Formula & Space group & System & Method & Remark & Result & measured \\
\hline
ordered PbHf$_{0.25}$Zr$_{0.75}$S$_{3}$ & Pm, no. 6 & - & WC & - & hole mass (harmonic mean over directions) 0.564 m_e & - \\
Ba$_{3}$GeO$_{5}$ & I4/mcm, no. 140 & neutral Ba vacancy (8-fold site), 36-atom simulation cell & r2SCAN & - & largest spin moment on one atom 0.517 μB & - \\
Hf$_{3}$Zr$_{3}$N$_{6}$SO$_{2}$ & Cm, no. 8 & - & PBEsol & - & mean electron effective mass 1.27 m_e & - \\
wurtzite GaN & P6$_{3}$mc, no. 186 & - & PBE & - & calculated band gap 2.06 eV & band gap = 3.44 eV (direct) \\
Ti3NiSi4 & Pm & - & r2SCAN & - & volume 14.1 Å³/atom & - \\
Ga$_{2}$AlSb$_{3}$ & Imm2, no. 44 & (010) surface plane, film thickness 13.0 Å & PBEsol & - & mean distance to the nearest neighbour 2.641 Å; distance between the film's outermost nuclei 11.42 Å; shortest distance between two atoms 2.625 Å & - \\
SiO2 & P6222 & - & PBE & doubtful: it includes the strain energy of another functional's geometry & formation energy -2.68 eV/atom & SiO2 (phase not stated): formation enthalpy = -911 kJ/mol (298 K, crystalline) \\
3C-GaP & - & (110) surface plane, film thickness 15.6 Å & PBE & - & surface energy 0.75 J/m2 & surface energy = 1.9 J/m² (zinc-blende, (110) face) \\
PtPdGeSi & Pmn2$_{1}$, no. 31 & (100) surface plane, film thickness 5.4 Å & r2SCAN & doubtful: it includes the strain energy of another functional's geometry & surface energy 1.38 J/m2 & - \\
TiHfCN & R3m, no. 160 & neutral N vacancy, 28-atom simulation cell & r2SCAN & - & mean outward shift of the defect site's first shell of neighbours 0.072 Å; largest shift of a host atom 0.106 Å & - \\
ordered Ge$_{1.5}$Si$_{1.5}$N$_{4}$ & R$\bar{3}$m, no. 166 & - & PET-OMAD-S (machine-learned potential) & - & bulk modulus 268 GPa & - \\
CaPd$_{2}$Si$_{2}$ & I4/mmm, no. 139 & Ge-for-Si substitution, site fraction 1/10 & MACE-MPA-0 (machine-learned potential) & - & substitution energy 0.13 eV & - \\
Cu$_{3}$Sn$_{2}$Bi & P$\bar{3}$m1, no. 164 & - & PBE & - & density of states within about 0.4 eV of the Fermi level 0.411 states/eV per atom & - \\
CeB$_{6}$ & Pm$\bar{3}$m, no. 221 & - & WC & - & net magnetic moment 0.19 μB/atom & - \\
ordered W$_{0.5}$Mo$_{0.5}$S$_{2}$ & - & vanadium-for-W substitution in a sheet, site fraction 1/6 & HSE06 & - & calculated gap between filled and empty levels 0.373 eV; largest spin moment on one atom 0.521 μB & - \\
BaSrCeSnO$_{6}$ & Pmmm, no. 47 & - & PBEsol & doubtful & hole mass (harmonic mean over directions) 0.902 m_e & - \\
ordered GaP$_{0.5}$As$_{0.5}$ & R3m, no. 160 & S-for-As substitution (site 2 of 2), site fraction 1/8 & BLYP+D3 & doubtful: it includes the strain energy of another functional's geometry & substitution energy -0.08 eV & - \\
Cd2MgZnTe4 & I-4 & - & PET-MAD-S 1.6+D3(BJ) (machine-learned potential) & - & transverse speed of sound in a polycrystal 1.707 km/s; elastic Debye temperature 178.9 K & - \\
PbSnS$_{2}$ & R$\bar{3}$m, no. 166 & (10$\bar{1}$0) surface plane, film thickness 4.8 Å & LDA & - & calculated band gap 0.86 eV & bulk PbSnS2 (Pnma): optical gap = 1.05 eV \\
wurtzite CdS & P63mc & (10-10) surface, 10.9 Å film & HSE06@PBE & - & electron affinity 4.32 eV & CdS (P63mc): electron affinity = 4.5 eV (approximate value) \\
La$_{9}$Pd$_{2}$Pt$_{4}$ & P1, no. 1 & - & SevenNet-l3i5 (machine-learned potential) & - & transverse speed of sound in a polycrystal 0.811 km/s; elastic Debye temperature 90.31 K & - \\
Zr$_{2}$AlC MAX phase & - & - & PBEsol & doubtful: it includes the strain energy of another functional's geometry & formation energy -0.72 eV/atom & - \\
InGa4P3As2 & Cm & - & PBEsol & - & lowest optical phonon at the zone centre (negative if imaginary) 54.33 cm⁻¹ & - \\
CdHgS2 & Cm & Mn substituting for Cd, under +0.8% of biaxial strain in the (10-10) plane, 12.5% Mn & PBEsol & - & net spin moment of the cell 4.985 μB; largest spin moment on one atom 4.146 μB & - \\
YGaAl$_{2}$N$_{4}$ & P3m1, no. 156 & neutral N vacancy (next to 3 Al and 1 Ga), 32-atom supercell, referenced to the pure elements & PBE & - & formation energy 4.67 eV & - \\
TiSnSe4 & C2/m & - & PBE+D3(BJ) & - & formation energy -0.67 eV/atom & - \\
RuCoSi2Sb2 & R3m & (11-20) surface, 6.2 Å film & PBEsol & - & density of states within about 0.2 eV of the Fermi level 0.534 states/eV per atom & - \\
ordered Cd$_{0.25}$Zn$_{0.75}$S$_{0.5}$Te$_{0.5}$ & Cmm2, no. 35 & biaxial ε$_{∥}$ = -2% on (010) ≡ {100}_tet & RPBE & - & calculated widest gap near the Fermi level 0.842 eV; calculated gap between filled and empty levels 0.842 eV & - \\
CoNiSi$_{4}$ & P4/mmm, no. 123 & neutral Ni vacancy, 24-atom simulation cell & PBEsol & - & mean outward shift of the defect site's first shell of neighbours -0.060 Å; largest shift of a host atom 0.061 Å & - \\
SrCoO2 & P3121 & - & rigid-ion Morse (force field) & - & elastic constant C44 22.59 GPa; highest zone-centre vibration of the computed cell 643.6 cm⁻¹; Poisson's ratio (Hill average) 0.367; longitudinal speed of sound in a polycrystal 4.791 km/s; transverse speed of sound in a polycrystal 2.197 km/s; elastic Debye temperature 294.8 K & - \\
β-Si$_{3}$N$_{4}$ & P6$_{3}$/m, no. 176 & (0001) surface plane, film thickness 4.4 Å & HSE06 & - & electron affinity 4.17 eV & Si3N4 (amorphous): electron affinity = 2.1 eV \\
Al6P4AsSb & Cm & Si substituting for P (site 2 of 4), 1 in 12 & PBEsol & - & lattice constant a 14.86 Å; lattice constant b 3.927 Å; lattice constant c 9.522 Å; mean distance from the doped site to its 4 nearest neighbours 2.409 Å; change in volume per atom 0.450 % & - \\